DFT results

gaseous TaCl5(PH3), name: pentachloro(phosphine)tantalum / PBE0-D3(BJ)//ωB97X-D3(BJ) (remark: not checked against measurements) / vertical ionization energy: 10.21 eV / vertical electron affinity: 2.03 eV / adiabatic electron affinity: 2.34 eV / anion vertical detachment energy: 2.68 eV